{"formula": "Ir₅ZnGa₄ intermetallic", "sg": "P4/mmm", "xc": "r2SCAN meta-GGA", "mean Bader basin volume V_Bader of Ir [Å3]": 17.9, "mean Bader basin volume V_Bader of Zn [Å3]": 9.7, "mean Bader basin volume V_Bader of Ga [Å3]": 9.6}
{"formula": "RhPtGe₂ (rhodium platinum germanide)", "sg": "Pmn2₁", "xc": "r2SCAN meta-GGA", "mean Bader basin volume V_Bader of Rh [Å3]": 16.5, "mean Bader basin volume V_Bader of Pt [Å3]": 19.1, "mean Bader basin volume V_Bader of Ge [Å3]": 13.6}